{"formula": "an SnS-type monolayer of Si2STe (Si and S above, Si and Te below)", "case": "uniform polarization reversal at fixed lattice", "xc": "r²SCAN+rVV10", "remark": "not checked against measurements; the gap closes away from the polar form, so it's sensitive to the k-mesh", "polarisation switching barrier [meV per 4-atom cell]": 540.69}
{"formula": "SnS-type monolayer of Sn₂SSe (Sn and S above, Sn and Se below)", "case": "uniform switching path, fixed lattice constants", "xc": "DFT-PBEsol", "remark": "not checked against measurements", "polarisation switching barrier [meV per 4-atom cell]": 8.36}